First-principles data

one added water molecule (whole or as two hydroxyls) in amorphous In-Ga oxide (In:Ga = 1:1), mean over sites beside voids by HSE06 (relaxed in HSE06) (remark: a learned potential made the glass; not checked against measurements, and a related check on crystals missed) -> relative energy of the two-OH form (intact molecule taken as zero) -0.35 eV
ZnO (P63mc) with Nb on 2.78% of the Zn sites (1.2×10²¹ cm⁻³), periodic array of neutral dopants, at the undoped r2SCAN lattice, site symmetry m, no spin-orbit coupling by TASK on r²SCAN geometries (remark: the same calculation in HSE06 missed its lab check; another form is close in energy, and other methods may prefer it; the mass is rough, as the band is strongly mixed) -> m*_opt (electrons) 0.492 m₀, unscreened plasma energy ħω_p 1.82 eV
gas-phase dissociative electron attachment e⁻ + EtCOMe → CH3C(O)CH2 + CH3⁻, parent molecule: 2-butanone by B2GP-PLYP-D3(BJ)//ωB97X-D3(BJ) (remark: not checked against measurements) -> 0 K thermochemical threshold energy 3.55 eV
W (space group #229), S at a vacancy trap site by RPBE on rescaled r²SCAN geometries (remark: not checked against measurements) -> log10 of the vacancy-to-host-atom ratio at which half of the sulfur is trapped at 100 °C -90.7, log10 of the vacancy-to-host-atom ratio at which half of the sulfur is trapped at 400 °C -50.9, log10 of the vacancy-to-host-atom ratio at which half of the sulfur is trapped at 800 °C -32.4
HfZrO4 (space group #65), point defect In_Zr by DD-RSH-CAM (remark: a lower state may be missing; this method missed its lab check on levels) -> zero-phonon line (ZPL) for electron capture at q = 0 5.05 eV, Franck–Condon relaxation energy on electron trapping by the 0 charge state 1.60 eV, mean phonon energy E_ph for capture of an electron by the 0 charge state 48 meV, lower bound on the HR factor for electron capture at charge 0 33.5, classical barrier for nonradiative electron capture in the 0 charge state 1.86 eV, emission maximum assuming radiative electron capture by a center of charge 0 3.45 eV
β-Si3N4(0001) with NH2 and NH coverages of 6.0 and 6.0 nm⁻², band of the umbrella of CH3 bonded to O (3 modes per cell) at the reacting site after the step N-H* + Hf(OMe)4 → N-Hf(OMe)3* + MeOH, supercell cross-section 1.5 nm² by GGA-PBEsol (remark: such values missed their lab check in r2SCAN+rVV10; the product may have lower forms) -> intensity-weighted average harmonic wavenumber 1393 cm-1
an adatom of C on free-standing monolayer h-BN by r²SCAN+rVV10 -> thermodynamically stable charge state with the Fermi level at mid-gap 0.00 e
gaseous IrMeF, name: fluoro(methyl)iridium by ωB97M-V//ωB97X-D3(BJ) (remark: a ground state's spin is unsure) -> Ir(5d) character of the hole left by vertical ionisation 86 %, F(2p) character of the hole left by vertical ionisation 11 %, √⟨r²⟩ of the orbital emptied upon vertical ionization 1.2 angstrom
wurtzite GaN with substitutional Be on 6.25% of cations, charge-compensated by N vacancies on 2.08% of the N sublattice, σ = 0, single SQS configuration, Ga45Be3N47 by r²SCAN+rVV10 (remark: the same calculation in HSE06 missed its lab check) -> theoretical bandgap energy (counting any defect levels) 1.32 eV
elementary step CH3CH2OH* + Cl* → CH3CH2O* + HCl* on Rh(111) by r²SCAN+rVV10//rev-vdW-DF2 (remark: the same calculation in rev-vdW-DF2 missed its lab check; a lower path, on which other bonds change too, may exist; the slab's lower magnetic state isn't used) -> reaction barrier referenced to the separately adsorbed reactants 1.92 eV
loss of H2O from gas-phase InH2(OH2)⁺ to form InH2⁺ by ωB97M-V//ωB97X-D3(BJ) (remark: not checked against measurements) -> dissociation energy D_0 1.26 eV
an antiparallel bilayer of PtS2 midway between AbC AcB and AbC BaC stacking, at +4% biaxial strain, sites lettered from the bottom, anions in capitals by DFT-LDA (remark: not checked against measurements) -> relative stacking energy (AbC AcB set to zero) 31.92 meV per unit cell, interlayer distance between facing atomic planes 2.671 angstrom
AlN(10-10) slab with 2.2 HCl per nm² adsorbed on its originally bare surface, 0.93 nm^2 surface supercell by r²SCAN+rVV10 (remark: from a provisional projection) -> ⟨ICOHP⟩ of Cl–Al bonds, added Cl bound to 1 Al -7.10 eV, mean BO(Cl–Al) by ICOBI, added Cl bonded to 1 Al 0.81
bare (010) surface of NiSi (space group Pnma, b < a and b < c), Ru atom (in O3Ru; bonded to 3 O, and to 3 Si and 2 Ni of the surface) of reacted RuO4 (split into O3Ru (on Ni and Si) and O (on Si)), areal coverage of 0.89 per square nanometer by RPBE ΔSCF on r²SCAN+rVV10 geometries (remark: its lab check passed, but had no case like this; the thin slab distorts; the surface is metastable, as it has a lower form; its calibration, in a metal, may not carry over; other products may be lower; less sure for a transition metal in a compound) -> Ru 3d5/2 core-level binding energy relative to E_F (calibrated against one experimental peak) 280.12 eV
MoSi2 (space group #139), isolated 1.13 nm thick (110) slab, thickness: 5 atomic layers, adsorbate: H (ordered, top side only), coverage: 5.6 atoms/nm² by r²SCAN -> vertical distance of hydrogen above the slab's uppermost atom 1.68 angstrom, smallest H adatom–Mo nearest-neighbour separation 1.75 angstrom
underdense amorphous InGaZnO4 of density 5.24 g/cm³, In atom (neighbours O at 2.10, 2.10, 2.16 and 2.60 Å; nearest metal Zn at 2.91 Å; 2.24 Å from the defect) with the most spin in its sphere at an O vacancy (charge +1; the missing O was bonded to 1 In and 2 Zn; nearest metals Zn at 1.7 Å, In at 2.2 Å, Zn at 2.3 Å, Zn at 3.7 Å and In at 4.0 Å) by r²SCAN (remark: a learned potential made the glass; this form is never the stable one in HSE06) -> s contribution to the local spin moment in the PAW sphere 0.097 electrons, p-projected spin density integrated over the atomic PAW sphere 0.078 electrons, d-orbital spin population in the atom's PAW sphere 0.007 electrons
rhombohedral Bi2Te3, point defect C_i by r²SCAN+rVV10 with HSE06 band edges (remark: a lower state may be missing; this method missed its lab check on levels) -> zero-phonon line (ZPL) for electron capture at q = -1 0.50 eV, Franck–Condon relaxation energy on electron trapping by the -1 charge state 0.16 eV, mean phonon energy E_ph for capture of an electron by the -1 charge state 25 meV, lower bound on the HR factor for electron capture at charge -1 6.3, classical barrier for nonradiative electron capture in the -1 charge state 0.19 eV, free-to-bound emission linewidth at 300 K (electron capture in charge state -1) 0.22 eV
a-InGaZnO (In:Ga:Zn = 3:1:1), O atom (bonded to 2 In and 1 Ga; 3.98 Å from the defect) at interstitial H (charge -1; as H on metal; nearest metals Zn at 1.7 Å, In at 1.9 Å, In at 3.0 Å, In at 3.3 Å and Ga at 3.4 Å) by HSE06 on r²SCAN geometries (remark: such values missed their lab check; a learned potential made the glass; usually not the lowest form at this charge) -> NQCC C_Q for ¹⁷O 5.26 MHz
gaseous ZrMeCl2, name: dichloro(methyl)zirconium by ωB97X-D3(BJ) -> internuclear separation R(Zr–C) 2.197 angstrom, Zr(center)–Cl(ligand) distance 2.347 angstrom, angle C-Zr-Cl 116 degrees, bond angle ∠(Cl–Zr–Cl) 128 degrees
quartz (SiO2) (space group #154), Ge_Si-O_i associate, q = -1, S = 1/2, approximately C1 symmetry by r²SCAN on HSE06 geometries -> net spin magnetization summed over all Ge sites -0.02 electrons, net spin magnetization summed over all O sites 1.03 electrons, net spin magnetization summed over all Si sites -0.01 electrons
In-Ga-O in the amorphous phase (In:Ga at. ratio 3:1), O atom (bonded to 2 In and 1 Ga at 1.81 to 2.18 Å), melt-quench model no. 1, without defects by r²SCAN (remark: such values missed their lab check; a learned potential made the glass; the sign means little, as η is near 1) -> NQCC C_Q for ¹⁷O 4.64 MHz, asymmetry parameter η of the electric field gradient tensor 0.97
amorphous In-Zn oxide (In:Zn = 1:5), O atom (bonded to 4 Zn at 1.91 to 1.99 Å), defect-free, quenched sample 1 by LAK on r²SCAN geometries (remark: such values missed their lab check; a learned potential made the glass; the sign means little, as η is near 1) -> NQCC C_Q for ¹⁷O 1.32 MHz
elementary step SiClOCH(CH3)2* → CH3CH(CH3)O* + SiCl* over the Si termination of C49-TiSi2(021) indexed with a < c < b by rev-vdW-DF2 (remark: not checked against measurements) -> ΔE_r (each adsorbed species calculated separately) -0.69 eV
dissociative ionization of gas-phase CF3OCH3 by electron impact to give CF3OCH2⁺ + H + 2e⁻, parent molecule: methyl trifluoromethyl ether by ωB97M-V//ωB97X-D3(BJ) -> 0 K thermochemical threshold energy 12.30 eV
gas-phase dissociation AlCl2(hfac)⁻ → AlCl2⁻ + hfac, hfac: hexafluoroacetylacetonato by ωB97M-V//ωB97X-D3(BJ) (remark: not checked against measurements) -> dissociation energy D_0 6.42 eV
H/Si(100)-(2×1) at 1 ML coverage (one H on each dimerized Si), band of the rock of CH3 bonded to C (mixed with the rock of CH2 bonded to two C; rock of CH2 bonded to C and Si; the 3rd highest in wavenumber of 3 such; one mode per cell) at the reacting site after the step Si-H* + Si(nPr)Cl3 → Si-Si(nPr)Cl2* + HCl, supercell cross-section 1.2 nm² by r²SCAN+rVV10 (remark: the product may have lower forms) -> harmonic vibrational wavenumber ν̃ 802 cm-1, harmonic wavenumber ν̃ of the deuterated analogue (D instead of H) 617 cm-1
CrB-type ScSi, DFT-r2SCAN optimised structure, c_0 < a_0 < b_0 by r²SCAN -> Sharvin conductance per unit area through the (111) plane 0.609 ×10¹⁵ S/m²
the aqueous cleavage of the Ge-Ge bond of GeH2(GeH3)-GeH3 (a cluster model of germanium) by water, 3 further explicit waters, in pure water, direct path with no adduct by ωB97M-V/C-PCM//B3LYP-D4 (remark: this method missed its lab check; no saddle was found, so a constrained structure stands in for it) -> Gibbs free energy of the first transition state (Ge-O bond formation and Ge-Ge bond cleavage) relative to the separated reactants at 25 °C 192.1 kJ mol⁻¹
gaseous Ru(OMe)3, name: trimethoxoruthenium by ωB97M-V//ωB97X-D3(BJ) -> Ru(4d) character of the hole left by vertical ionisation 84 %, O(2p) character of the hole left by vertical ionisation 11 %, √⟨r²⟩ of the orbital emptied upon vertical ionization 1.2 angstrom
clean TiN(100), C atom (bonded to 3 H and C; 4.3 Å above the adsorbate-free surface's top heavy atom) of intact adsorbed tBuCOOH, areal coverage of 0.86 per square nanometer by r²SCAN ΔSCF on r²SCAN+rVV10 geometries (remark: its lab check passed, but had no case like this; at best metastable, as a reacted form is lower; the hole is probably overscreened in this small cell; a charge-transfer final state, so the main line may lie higher) -> C 1s core-level binding energy relative to E_F (calibrated against one experimental peak) 286.13 eV
hydroxylated wurtzite ZnO(0001), with 5.6 bridging OH per nm², surface O atom (bonded to 2 Zn, and to In of the adsorbate; 0.2 Å above the adsorbate-free surface's top heavy atom) beside the adsorbed product of the step O-InMe2* + H2O → O-InMe(OH)* + CH4 (earlier: InMe3 binds at O-H and loses Me as CH4), coverage 0.92 per nm² by HSE06 ΔSCF on r²SCAN+rVV10 geometries (remark: its lab check passed, but had no case like this; the slab has an unscreened polarization field; the slab's own field lowers the top's lines by roughly 0.2 eV against the substrate's; the product may have lower forms) -> O 1s BE (vs. E_vac of the adsorbate-free surface, one-point calibration to experiment) 532.30 eV, O 1s binding energy shift relative to the substrate peak -0.81 eV
HfO2/SiO2 bilayer on (001)-oriented Si0.75Ge0.25 epitaxially strained to the Si lattice, Si atom (bonded to 2 Si at 2.33 to 2.39 Å and 2 Ge at 2.39 to 2.40 Å; 3.1 Å into the Si0.75Ge0.25 from the Si0.75Ge0.25/SiO2 interface at the channel's lower face) in a stack by r²SCAN ΔSCF on HSE06 geometries (remark: atoms' shifts narrowly missed their lab check; one small model of the interface; the alloy is an ordered stand-in; the frozen core made Si's shifts 12% too large in test molecules) -> ΔBE(Si 2p) vs. the Si0.75Ge0.25 interior mean 0.06 eV